Computed values

Formula; Space group; System; Method; Conduction-band effective mass [m₀]
In2GeSiO7; Cm; -; GGA-PBE; 0.29
HfSSe; P3m1; biaxially strained by +3% in the (0001) plane, cell otherwise fixed; r2SCAN+D3(BJ); 0.64